DFT results

Ba2ThTcO6 (Fm-3m); r²SCAN; E_form: -3.00 eV per atom
Rb2Cu4Cm4S9 (C2/m, #12); r²SCAN; E_form: -1.56 eV per atom
ScIn (Cmcm); r²SCAN; E_form: -0.44 eV per atom
Ra3Ta2VO9 (P-3m1, #164); r2SCAN+U; E_form: -3.20 eV per atom
SrP2O6 (strontium metaphosphate) (P-1, #2); r²SCAN; E_form: -2.70 eV per atom [experiment: SrP2O6 (phase not stated): formation enthalpy = -587.5 kcal/mol (derived from vapour pressure data, Knudsen effusion)]
NaCdP (Pnma, #62); r²SCAN; E_form: -0.46 eV per atom
C14H13BrHgI2N4 (P-1, #2); r2SCAN+rVV10; E_form: -0.03 eV per atom
Ca2AlSn (P21/m); r²SCAN; E_form: -0.55 eV per atom
Rh5In2As (Pbam, #55); r²SCAN; E_form: -0.38 eV per atom
Pd2MnIn (Pmmm, #47); r²SCAN; E_form: -0.54 eV per atom
C11H14ClNO2 (P21); r2SCAN+rVV10; E_form: -0.24 eV per atom
TiTa (P4/mmm, #123); r²SCAN; E_form: 0.07 eV per atom
ordered K0.8Na0.2I (R-3m, #166); r2SCAN+rVV10; E_form: -1.64 eV per atom
LaPd2In2 (I4/mmm); r²SCAN; E_form: -0.72 eV per atom
AuSc6S4 (Cmcm); r²SCAN; E_form: -1.74 eV per atom
Al2AmBr8 (P2/c, #13); r2SCAN+rVV10; E_form: -1.50 eV per atom
(NO)(BrF4) (I4cm, #108); r2SCAN+rVV10; E_form: -0.82 eV per atom
Ra2OAtF (C2/m, #12); r2SCAN+rVV10; E_form: -2.88 eV per atom
BaSb2Cl12 (P1); r2SCAN+rVV10; E_form: -1.33 eV per atom
BaNiIr2 (R3m, #160); r²SCAN; E_form: -0.21 eV per atom
C4H6N4 (C2/c, #15); r2SCAN+rVV10; E_form: -0.05 eV per atom
BaScF5 (C2/c); r²SCAN; E_form: -4.24 eV per atom
Sc3RhIr2 (P4/mmm, #123); r²SCAN; E_form: -1.11 eV per atom
Pd6SnB2 (C2/m, #12); r²SCAN; E_form: -0.29 eV per atom
NiIrSi (Pnma, #62); r²SCAN; E_form: -0.54 eV per atom
ScMg2Zr2 (I4/mmm, #139); r²SCAN; E_form: 0.01 eV per atom
YAB (yttrium aluminum borate) (R32, #155); r²SCAN; E_form: -3.08 eV per atom
Cs2Li4BiSb (Pmm2, #25); r2SCAN+rVV10; E_form: -0.66 eV per atom
NiPtZnIn (F-43m, #216); r²SCAN; E_form: -0.33 eV per atom
Cs2AuHCl6 (I4/mmm, #139); r2SCAN+rVV10; E_form: -1.36 eV per atom
Ca2Ni3Ga4 (Fmmm, #69); r²SCAN; E_form: -0.39 eV per atom
ScIr3B2 (P6/mmm, #191); r²SCAN; E_form: -0.69 eV per atom